Formula & Case & Method & Remark & Result \\
\hline
α-cristobalite SiO2(101) with 4.9 single silanols per nm² & band of the symmetric B-Cl stretch of Cl bonded to B (mixed with the skeletal bend at B bonded to two Cl and O; motion of the slab's own bonds; one mode per cell) at the reacting site after the step O-H* + BCl3 → O-BCl2* + HCl, 1.6 nm² cell & r²SCAN+rVV10 & the product may have lower forms & mean length of the stretching bonds 1.758 Å; Cartesian force constant between the bond's two atoms (along the bond) 15.5 eV/Å² \\
Si(100)-(2×1), with one H on each dimer atom & band of the antisymmetric Si-O stretch of O bonded to C and Si (mixed with the O-C stretch of CH3 bonded to O; one mode per cell) at the reacting site after the step Si-H* + SiPh(OMe)3 → Si-SiPh(OMe)2* + MeOH, 1.2 nm² cell & rev-vdW-DF2 & the product may have lower forms & mean length of the stretching bonds 1.658 Å \\
amorphous InGaZnO4 with 6.9 OH per nm² & band of the O-H stretch of OH bonded to Ga (one mode per cell) at the reacting site before the step O-H* + HfCl4 → O-HfCl3* + HCl, 1.2 nm² cell & rev-vdW-DF2 & one small patch, and a learned potential made the glass & mean length of the stretching bonds 0.973 Å \\
amorphous Si3N4 with 4.3 F and 4.3 NH per nm² & band of the N-H stretch of NH bonded to two Si (2 modes per cell), supercell cross-section 1.2 nm² & PBEsol & one small patch, and a learned potential made the glass & mean length of the stretching bonds 1.019 Å \\
hydroxylated monoclinic HfO₂(-111) slab carrying 2.3 bridging and 2.3 terminal OH groups per square nanometer & band of the C-C stretch of CH3 bonded to C (mixed with the rock of CH3 bonded to C; bend of CH bonded to two C and Ru; the lower in wavenumber of 2 such; one mode per cell) at the reacting site after the step O-H* + Ru(EtCp)(dmpd) → O-Ru(EtCp)* + Hdmpd (dmpd = 2,4-dimethylpentadienyl), supercell cross-section 1.3 nm² & rev-vdW-DF2 & the product may have lower forms & mean length of the stretching bonds 1.527 Å \\
bare Ru(0001) & band of the antisymmetric Ru-O stretch of O bonded to two Ru (one mode per cell) at the reacting site after the step RuO4 → RuO3* + O*, 1.0 nm² cell & rev-vdW-DF2 & the product may have lower forms & mean length of the stretching bonds 1.936 Å \\
clean Mo(110) surface & band of the symmetric Mo-C stretch of C bonded to three Mo, O and Ru (mixed with the antisymmetric Ru-C stretch of C bonded to three Mo, O and Ru; the lower in wavenumber of 2 such; one mode per cell) at the reacting site after the step Ru(dmbd)(CO)3 → Ru(dmbd)(CO)2* + CO* (dmbd = 2,3-dimethylbutadiene), supercell cross-section 1.1 nm² & r²SCAN+rVV10 & the product may have lower forms & mean length of the stretching bonds 2.216 Å; Cartesian force constant between the bond's two atoms (along the bond) 5.7 eV/Å²; share of the named motion in the band 41 % \\